First-principles data

r2SCAN gives tetragonal BeGa2GeAs4 in I-42m, tetragonal a volume of 21.3 Å³/atom.